Simulation summary

With HSE06, we obtain for orthorhombic AgPdO₂ in Pmmm, #47 (remark: without LO-TO splitting) a highest optical phonon frequency at Γ of 561 cm⁻¹. With PBEsol, we obtain for cubic Hf₄N in Pm3̄m, #221 (-1.5% [001] uniaxial strain) (remark: without LO-TO splitting) a highest optical phonon frequency at Γ of 546 cm⁻¹. With HSE06, we obtain for orthorhombic Pt₂YLa in Amm2, #38 ((001) in-plane biaxial strain of +1.6%) (remark: without LO-TO splitting) a highest optical phonon frequency at Γ of 153 cm⁻¹. With r2SCAN, we obtain for monoclinic Ca₆Se₃O₂ in C2/m, #12 ((001) biaxial strain, ε_∥ = +1%, ε_⊥ = 0) (remark: without LO-TO splitting) a highest optical phonon frequency at Γ of 302 cm⁻¹. Calculations on cubic RhAgCaH₆ in F4̄3m, #216 (+0.75% [001] uniaxial strain) with PBEsol (remark: without LO-TO splitting) yield a highest optical phonon frequency at Γ of 1903 cm⁻¹. Calculations on Ta3Mo2Rh in P4/mmm with PBEsol (remark: without LO-TO splitting) yield a highest optical phonon frequency at Γ of 250 cm⁻¹. Calculations on orthorhombic Ru₅Ta in Cmmm, #65 with r2SCAN (remark: without LO-TO splitting) yield a highest optical phonon frequency at Γ of 242 cm⁻¹. With rVV10, we obtain for Al2S2IBr in Cm (+2.4% shear strain between [010] and [100]) (remark: without LO-TO splitting) a highest optical phonon frequency at Γ of 463 cm⁻¹. With PBEsol, we obtain for hexagonal Zn₄Rh₂GeSi in P6̄m2, #187 (remark: without LO-TO splitting) a highest optical phonon frequency at Γ of 363 cm⁻¹. Calculations on rhombohedral PdCaP₂O₆ in R3, #146 with MACE-MPA-0 (machine-learned potential) (remark: without LO-TO splitting) yield a highest optical phonon frequency at Γ of 1157 cm⁻¹. With BEEF-vdW, we obtain for tetragonal GaAuS₂ in I4̄2d, #122 (remark: without LO-TO splitting) a highest optical phonon frequency at Γ of 328 cm⁻¹. Calculations on ZnAl4As4S in R3m with PBEsol (remark: without LO-TO splitting) yield a highest optical phonon frequency at Γ of 442 cm⁻¹. Calculations on monoclinic Sn₂CdBaSe₄ in C2/m, #12 with r2SCAN (remark: without LO-TO splitting) yield a highest optical phonon frequency at Γ of 183 cm⁻¹. Calculations on tetragonal Al₂In₂AsSb₃ in P4̄m2, #115 with PET-OMAD-S (machine-learned potential) (remark: without LO-TO splitting) yield a highest optical phonon frequency at Γ of 327 cm⁻¹. With r2SCAN, we obtain for trigonal Mg₂B in P3̄m1, #164 (remark: without LO-TO splitting) a highest optical phonon frequency at Γ of 775 cm⁻¹. Calculations on monoclinic Al₃Ti₆C₂N in Cm, #8 ((010) in-plane biaxial strain of -2.4%) with PBEsol (remark: without LO-TO splitting) yield a highest optical phonon frequency at Γ of 733 cm⁻¹.